F8Ga2InTl (space group #164) | r²SCAN | hole mass (in the ab plane) 6.6 m_e | hole mass (along c) 3.5 m_e
Li3Pm2TbSe6 (space group C2/m) | r²SCAN | hole mass (normal to the ab plane) 0.34 m_e | hole mass (along b) 1.9 m_e | hole mass (along a) 1.9 m_e